At the r2SCAN on HSE06 geometries level, a carbon–hydrogen defect pair (C_i–H_i) in Si (charge 0, spin 1/2, about C1 symmetry, nucleus: Si with 1 C at 1.84 Å and 2 Si at 2.28 Å, with the most spin) shows a net unpaired spin inside the atomic Voronoi polyhedron of 0.416 electrons.